| compound | symmetry | case | method | computed E$_{g}$ [eV] | lab value |
|---|---|---|---|---|---|
| Al2CTe | R3m | (11-20) surface, 3.6 Å film | HSE06 | 2.2 | - |
| laurite (RuS$_{2}$) | - | (001) slab, 8.4 Å film | PBEsol | 0.8 | bulk RuS2 (laurite, Pa-3): band gap = 1.4 eV (approximate value) |
| Rb2NiO2 | I4/mmm | - | HSE06 | 3.9 | - |
| Hf2ZrS4Se2 | Cm | - | HSE06@PBE | 1.4 | - |